| compound | symmetry | system | method | remark | result |
|---|---|---|---|---|---|
| Au6AgIn2Sb | Cm | neutral Au vacancy (next to 1 Ag, 5 Au, 3 In and 1 Sb), 30-atom cell, from the pure elements | AM05 | doubtful: it includes the strain energy of another functional's geometry | E_form 0.68 eV |
| GaNi4Pt4 | - | (100) slab, ~8 Å thick, indexed on the ordered crystal's axes, outermost Ni replaced by Co | PBEsol | - | mean nearest-neighbour distance 2.462 Å; vertical distance between the top and bottom atoms 6.637 Å; substituent–host NN distance in the slab 2.408 Å |
| Pb4SSe4Sn | I4/m, #87 | - | PET-OMat-S (machine-learned potential) | - | softest optical mode frequency at q = 0 (negative if unstable) -100.0 1/cm |
| ZrPdAg | I4mm | (110) surface, 7.4 Å film | rev-vdW-DF2 | - | density of electronic states g(E) within roughly 0.2 eV on either side of the Fermi level 0.688 states/eV per atom |